DFT results

Task: estimate the HSE06@PBE result for the (010) surface of TaNbO5 (P21/m) (3.8 Å film).
Answer: calculated band gap 4.67 eV